Crystal	System	Functional	Remark	Result
P vacancy with added O near the interface of Al2O3 on In-terminated InP(001)	2.0 Å into InP from interface 1 (cation-terminated top (001) face of InP, in contact with Al2O3)	r²SCAN	one site in one model; includes a wider rearrangement of the stack; not checked against measurements	binding energy of O relative to a free O atom (positive if bound), charge state +1 before and after binding 5.65 eV; binding energy of O relative to a free O atom (positive if bound), charge state 0 before and after binding 5.55 eV; binding energy of O relative to a free O atom (positive if bound), charge state -1 before and after binding 6.03 eV; Eb vs. free O atom (EF = EV of InP, positive when bound) 5.65 eV; O binding energy Eb (free-atom reference, positive if bound, EF at InP midgap) 5.65 eV; BE w.r.t. free O atom (positive = bound, EF at InP CB edge) 6.03 eV
Si_2Ge≡Ge• dangling bond with added O, near the SiO2/relaxed Si0.5Ge0.5(001) interface	Si0.5Ge0.5 side of interface 1, d = 0.9 Å	r²SCAN	one site in one model; the site was built around H, so may be tight; a lower structure may be missing; the passivant also bonds to other atoms; its rebonding leaves an atom further out short of a bond; not checked against measurements	binding energy of O relative to a free O atom (positive if bound), charge state 0 before and after binding 6.36 eV; binding energy of O relative to a free O atom (positive if bound), charge state -1 before and after binding 5.89 eV; Eb vs. free O atom (EF = EV of Si0.5Ge0.5, positive when bound) 6.36 eV; O binding energy Eb (free-atom reference, positive if bound, EF at Si0.5Ge0.5 midgap) 6.15 eV; BE w.r.t. free O atom (positive = bound, EF at Si0.5Ge0.5 CB edge) 5.89 eV